CoPdSi2 [P21]
functional: MACE-MPA-0 (machine-learned potential)
volume: 12.4 Å³ per atom